Calculated properties

compound	system	theory	remark	d$_{avg}$ of the bonds involved in the stretching mode [Å]	Cartesian interatomic force constant along the bond [eV/Å²]	share of the assigned vibration in the band [%]
SiO$_2$(101) (α-cristobalite, 4.9 single silanols/nm²)	band of the symmetric N-C stretch of CH3 bonded to N (mixed with the N-N stretch of NH bonded to Hf and N; one mode per cell) at the reacting site after the step O-HfCl3* + Me2NNH2 → O-HfCl2(NHNMe2)* + HCl (earlier: HfCl4 binds at O-H and loses Cl as HCl), in-plane cell area of 1.6 nm²	r2SCAN+rVV10	the product may have lower forms	1.469	17.7	54